* GeBi4Te7 (P-3m1), neutral Ge interstitial, 36-atom cell: rev-vdW-DF2 displacement d_max of the most displaced host atom 0.379 Å
* Rh2Co7Ag3 (P3m1, No. 156): BLYP electronic density of states near the Fermi level (within about 0.4 eV) 0.997 states/eV per atom, spin polarization around the Fermi energy -44.92 %, largest single-site spin moment (m_max) 1.745 Bohr magnetons
* W3MoS4Se4 (Pmm2, No. 25), neutral W-on-S antisite defect (next to 1 Mo and 2 W), 24-atom cell: DFT-HSE06 (remark: doubtful) calculated largest energy gap near the Fermi level 0.706 eV
* CsRb3Ba4I12 (Pm, No. 6): vdW-DF-C09 (remark: doubtful: the result may have an error that comes from the set-up or the analysis) effective mass of electrons 0.51 m0
* CaH4CdO4 (P2/m, No. 10), free-standing 2D crystal, 3 layers: r²SCAN+D4 CBM depth below vacuum 1.55 eV
* BaSr3Mn4O12 (P-6m2, No. 187): SevenNet-l3i5 (machine-learned potential) (remark: not the ground state) mean atomic volume 12.6 Å^3/atom
* ordered CdS0.5Se0.5(110) (P4/mmm, No. 123), 5.5 Å film: DFT-PBEsol surface energy per unit area 0.27 J/m^2
* Pt2S2SeTe (Pm, No. 6): PBE+D3(BJ) electronic density of states near the Fermi level (within about 0.4 eV) 0.272 states/eV per atom